Computed values

Compound & Space group & Case & Functional & Result \\
\hline
tetragonal HgGaSe$_{2}$ & I4/mcm & - & DFT (PBEsol) & electronic DOS in a window of about ±0.2 eV centered on the Fermi energy 0.429 states/eV per atom \\
AgCu3 & C2/m & - & DFT (r2SCAN) & electronic DOS in a window of about ±0.2 eV centered on the Fermi energy 0.280 states/eV per atom; mean magnitude of the group velocity on the Fermi surface 10.69 10⁵ m/s \\
Fe6GaIn & P4/mmm & on the lattice of Fe6GaAl & HSE12s & electronic DOS in a window of about ±0.2 eV centered on the Fermi energy 0.394 states/eV per atom; degree of spin polarisation around E$_{F}$ -37.79 %; maximum local spin moment 3.247 μB \\
trigonal Ru$_{4}$RhNi & P3m1 & under an applied pressure of 5 GPa & r2SCAN+rVV10 & electronic DOS in a window of about ±0.2 eV centered on the Fermi energy 0.946 states/eV per atom \\